- Cd₂O₈Zr₃ (C2/m), (010)-plane biaxial strain: +1.5%: DFT-PBEsol V/N 14.4 Å³ per atom
- Ca₂O₃Zn (P-3m1): DFT-PBEsol V/N 12.2 Å³ per atom
- ordered Si₀.₇₅Sn₀.₂₅ (Fm-3m): LAK V/N 17.6 Å³ per atom
- AsPt₂Sr (I-42d): PET-MAD-S 1.6 (machine-learned potential) V/N 27.1 Å³ per atom
- Hf2ZrMoN2 (Amm2): PET-OMat-S (machine-learned potential) V/N 14.8 Å³ per atom
- CrPd (P4/mmm): SOGGA V/N 13.2 Å³ per atom
- FeV₁₁ (Immm): DFT-HSE06 (remark: doubtful: it relaxed to a cell whose proportions differ from the given one's by over 8%) V/N 12.7 Å³ per atom
- quaternary Heusler CrFeCoGe (F-43m), -1.6% biaxial strain in the (001) plane: MACE-MPA-0 (machine-learned potential) V/N 11.7 Å³ per atom
- Pd7Pb (Fm-3m), at 2 GPa: DFT-PBEsol V/N 15.3 Å³ per atom
- CdMg₂S₂Te (Cmc2₁), (001)-plane biaxial strain: +4.5%: DFT-r2SCAN V/N 27.7 Å³ per atom
- Ca₄GeS₃Te₂ (C2), ε_[100] = -0.8%, uniaxial: SevenNet-l3i5 (machine-learned potential) V/N 27.0 Å³ per atom
- Pb3ZnS4 (R-3m): PET-MAD-S 1.6 (machine-learned potential) V/N 23.8 Å³ per atom
- MoCu (Pmma): TM V/N 13.5 Å³ per atom
- Na₂Se₂Sr (P-3m1), (11-20)-plane biaxial strain: -1%: MACE-MPA-0+D3(BJ) (machine-learned potential) V/N 26.6 Å³ per atom
- CMoNZr (R3m), at 6 gigapascals: DFT-PBEsol V/N 10.9 Å³ per atom
- C6H2B2F2Se4 (P-1): r2SCAN+D3(BJ)-ATM V/N 16.1 Å³ per atom